Q: What does r²SCANh give for V5MnO12 (space group Amm2, orthorhombic)?
A: The volume is 9.6 Å³ per atom.

Task: estimate the phonons alone in PBEsol, with the spins held in order, at 300 K result for low-temperature phase manganese bismuth (space group P6_3/mmc, hexagonal) (remark: relaxed again to a c axis 7% shorter than its try's).
Answer: phonon-limited mean free path of electrons at 300 K 10.3 nm and phonon-limited resistivity at 300 K 15.09 μΩ cm
Experimentally, it has a resistivity of 55 μΩ cm (low-temperature phase, NiAs type, single crystal, 298 K).

Q: What does DFT (r2SCAN) give for AgTeO3 (space group P2_1/m, monoclinic)?
A: The electronic permittivity is 5.03, the lowest optical vibration at Γ is 17 cm⁻¹ and the highest vibration at Γ, with the longitudinal shift is 771 cm⁻¹.

Task: estimate the r²SCAN+rVV10 result for alpha-Bi2O2(SeO3) (space group Aem2).
Answer: density 7.61 g/cm³, energy above competing phases -52 meV/atom and cohesive energy 4.01 eV/atom

Task: estimate the HSE06+D3 result for BiSbOSe2 (space group C2/m, monoclinic).
Answer: computed least direct gap 1.31 eV, computed band gap with spin-orbit coupling 0.94 eV, density 7.31 g/cm³ and energy above competing phases 14 meV/atom

Q: What does r²SCAN+rVV10 give for IrMnGd2B4 (space group P2_1/m, monoclinic)?
A: The bulk modulus is 162 GPa.

Task: estimate the DFT (r2SCAN) result for a (013)-oriented surface of Au5Sc6 (space group Immm, orthorhombic).
Answer: surface energy 1.22 J/m²

Task: estimate the r²SCAN+rVV10 result for Bi2Au (space group P-3m1, trigonal).
Answer: formation energy 0.01 eV per atom

Q: What does r²SCAN+rVV10 give for AuKS (space group Cmcm, orthorhombic)?
A: The density is 5.02 g/cm³ and the cohesive energy is 3.37 eV/atom.

Task: estimate the DFT (r2SCAN) result for a (001)-oriented surface of ZnK2GeS4 (space group C2/c, monoclinic).
Answer: surface energy 0.15 J/m²

Task: estimate the r²SCAN+U result for Ta6SnCu6SiO22 (space group R-3, rhombohedral).
Answer: computed least direct gap 2.69 eV

Q: What does Boltzmann equation in PET-MAD, on a structure that the potential relaxed and DFT didn't give for CdTe2 (space group Pa-3, cubic) (temperature: 300)?
A: The mean lattice thermal conductivity at 300 K by the Boltzmann equation in a learned potential is 0.69 W/(m K), the lattice thermal conductivity in its best direction at 300 K by the Boltzmann equation in a learned potential is 0.69 W/(m K), the lattice thermal conductivity in its worst direction at 300 K by the Boltzmann equation in a learned potential is 0.69 W/(m K), the ratio of the best direction's lattice thermal conductivity to the worst's at 300 K by the Boltzmann equation in a learned potential is 1.00, the mean lattice thermal conductivity with one isotope of each element at 300 K by the Boltzmann equation in a learned potential is 0.69 W/(m K) and the mean width of the phonons, as a share of their frequency, at 300 K by the Boltzmann equation in a learned potential is 7.31 %.